DFT results

crystal  functional  ΔZPVE on adsorption [eV]  total net Bader charge summed over the adsorbate atoms [e]  change in work function due to adsorption of one adsorbate per 1.0 nm² [eV]  highest harmonic vibrational frequency of the adsorbate [cm⁻¹]
adsorbed CH2CHNH2 on Al-terminated NiAl(100)  rev-vdW-DF2  0.05  -1.49  -0.54  3335